PBEsol+DMFT gives a Rh_{Zr} center in cubic trizirconium tetranitride (1 in 12) a largest persistent d-electron local moment in the paramagnet of 0.129 Bohr magnetons and a largest instantaneous d-electron local moment of 1.259 Bohr magnetons. PBEsol+DMFT predicts that MnFe₂Ni₂ in P4/mmm has a largest persistent d-electron local moment in the paramagnet of 3.364 Bohr magnetons and a largest instantaneous d-electron local moment of 3.554 Bohr magnetons. PBEsol+DMFT gives RhCo₂Ni₃Al₆ in Amm2 a largest persistent d-electron local moment in the paramagnet of 0.206 Bohr magnetons and a largest instantaneous d-electron local moment of 1.334 Bohr magnetons. PBEsol+DMFT gives a 2D slab of Mn₂SnS₆ in C2/m (2 layers) a largest persistent d-electron local moment in the paramagnet of 3.220 Bohr magnetons and a largest instantaneous d-electron local moment of 3.446 Bohr magnetons. PBEsol+DMFT gives Ag₂MnI₄ in P4̄2m a largest persistent d-electron local moment in the paramagnet of 4.851 Bohr magnetons and a largest instantaneous d-electron local moment of 4.867 Bohr magnetons. PBEsol+DMFT gives Fe₆Co₃Pt₄Ni₃ in Cmmm a largest persistent d-electron local moment in the paramagnet of 2.556 Bohr magnetons and a largest instantaneous d-electron local moment of 2.793 Bohr magnetons. PBEsol+DMFT predicts that a (001) slab of Ta₂Pd in Fmmm (12.8 Å film) has a largest persistent d-electron local moment in the paramagnet of 0.028 Bohr magnetons, a largest instantaneous d-electron local moment of 0.815 Bohr magnetons and a mass enhancement m*/m of 1.006. PBEsol+DMFT gives the (11-20) surface of MnRhAs in P63mc (4.0 Å film) a largest persistent d-electron local moment in the paramagnet of 3.927 Bohr magnetons and a largest instantaneous d-electron local moment of 4.020 Bohr magnetons. PBEsol+DMFT gives the (101) surface of SrCo2Sb2 in I4/mmm (12.0 Å film) a largest persistent d-electron local moment in the paramagnet of 1.166 Bohr magnetons, a largest instantaneous d-electron local moment of 1.627 Bohr magnetons and a mass enhancement m*/m of 2.854. PBEsol+DMFT predicts that CuCoNiO4 in Imma has a largest persistent d-electron local moment in the paramagnet of 1.008 Bohr magnetons and a largest instantaneous d-electron local moment of 1.492 Bohr magnetons. PBEsol+DMFT predicts that RuCoNi₂ in P6̄m2 has a largest persistent d-electron local moment in the paramagnet of 1.038 Bohr magnetons, a largest instantaneous d-electron local moment of 1.709 Bohr magnetons and a mass enhancement m*/m of 2.263. PBEsol+DMFT gives a (101̄0) slab of La₃Rh₂PtSn₃ in P6̄2m (6.5 Å film) a largest persistent d-electron local moment in the paramagnet of 0.021 Bohr magnetons, a largest instantaneous d-electron local moment of 1.155 Bohr magnetons and a mass enhancement m*/m of 1.017. PBEsol+DMFT predicts that MnFe6Pt2Ni in P4mm has a largest persistent d-electron local moment in the paramagnet of 2.493 Bohr magnetons and a largest instantaneous d-electron local moment of 2.755 Bohr magnetons. PBEsol+DMFT predicts that Fe₁₀B₄GaGe in I422 has a largest persistent d-electron local moment in the paramagnet of 1.362 Bohr magnetons, a largest instantaneous d-electron local moment of 2.121 Bohr magnetons and a mass enhancement m*/m of 3.016. PBEsol+DMFT predicts that a neutral Ni_{Al} center in a sheet of Ni₅AlSe₂ (32-atom cell) has a largest persistent d-electron local moment in the paramagnet of 0.652 Bohr magnetons and a largest instantaneous d-electron local moment of 1.067 Bohr magnetons. PBEsol+DMFT predicts that Ta₇Mo in Cmmm has a largest persistent d-electron local moment in the paramagnet of 0.082 Bohr magnetons and a largest instantaneous d-electron local moment of 1.724 Bohr magnetons. PBEsol+DMFT gives a sheet of FeCoTe4 in P2/m (1 layer) a largest persistent d-electron local moment in the paramagnet of 1.551 Bohr magnetons, a largest instantaneous d-electron local moment of 2.133 Bohr magnetons and a mass enhancement m*/m of 2.748. PBEsol+DMFT gives Zr₂VFe₃ in R3̄m a largest persistent d-electron local moment in the paramagnet of 0.441 Bohr magnetons and a largest instantaneous d-electron local moment of 1.853 Bohr magnetons. PBEsol+DMFT predicts that a Pb_{Ti} center in TiAu₂ in I4/mmm (1 in 9) has a largest persistent d-electron local moment in the paramagnet of 0.509 Bohr magnetons and a largest instantaneous d-electron local moment of 1.699 Bohr magnetons. PBEsol+DMFT gives NdFe₄Al₈ in I4/mmm a largest persistent d-electron local moment in the paramagnet of 0.994 Bohr magnetons and a largest instantaneous d-electron local moment of 1.925 Bohr magnetons. PBEsol+DMFT gives Ni₆Zn₈Ga in R3̄ a largest persistent d-electron local moment in the paramagnet of 0.044 Bohr magnetons, a largest instantaneous d-electron local moment of 0.896 Bohr magnetons and a mass enhancement m*/m of 1.185. PBEsol+DMFT gives Fe₈CoRhPt₂ in C2/m a largest persistent d-electron local moment in the paramagnet of 2.476 Bohr magnetons and a largest instantaneous d-electron local moment of 2.735 Bohr magnetons. PBEsol+DMFT gives Mn₂Ni₁₀Al₃Ga in Amm2 a largest persistent d-electron local moment in the paramagnet of 3.549 Bohr magnetons and a largest instantaneous d-electron local moment of 3.704 Bohr magnetons. PBEsol+DMFT predicts that a Cl_{Se} center (next to 2 Mn) in CsGdMnSe₃ in Cmcm (1 in 18) (remark: not the ground state) has a largest persistent d-electron local moment in the paramagnet of 4.691 Bohr magnetons and a largest instantaneous d-electron local moment of 4.725 Bohr magnetons.